1. monoclinic AlNa₃AsP (space group C2/m): GGA-PBEsol B0 25 GPa
2. CoN (space group F-43m), at 12 GPa: rSCAN computed bandgap energy 0.00 eV